formula, symmetry, system, theory, remark, result
C1 N1 Ta1 V3, Cm, -, r2SCAN+SOC, "doubtful: the cells may differ in a second way, such as a distortion that only some of them made, so their differences needn't come from the stated change", density of states within about 0.2 eV of the Fermi energy 0.557 states/eV per atom
I6 K1 La1 Na2, R3, +1.5% biaxial strain in the (0001) plane, DFT-PBEsol, without LO-TO splitting, highest optical phonon frequency at Γ 147 cm^-1